With r2SCAN, we obtain for Cl diffusion in bulk fcc Ag (remark: this method missed its lab check) a substitutional chlorine energy relative to the most stable chlorine state there of 0.00 eV, a ΔE(Cl_Ag–V_Ag) vs. the lowest-energy Cl configuration there of 0.43 eV and a ΔE of the Cl interstitial or interstitialcy vs. the most stable Cl configuration there of 2.04 eV.

Calculations on Cl diffusion along the Σ19 (331)[1-10] symmetric tilt grain boundary in fcc Cu with RPBE (remark: the same calculation in r2SCAN missed its lab check) yield a substitutional chlorine energy relative to the most stable chlorine state there of 0.00 eV, a ΔE(Cl_Cu–V_Cu) vs. the lowest-energy Cl configuration there of 0.11 eV and a ΔE of the Cl interstitial or interstitialcy vs. the most stable Cl configuration there of 0.60 eV.